Crystal	Symmetry	Theory	Remark	Energy of mixing from Sc4InN5 and Ga4InN5 in the Immm structure [meV/atom]
ScGa3InN5	Imm2, no. 44	SevenNet-0 (machine-learned potential)	doubtful: the cell and its end members may not have kept one structure	13.50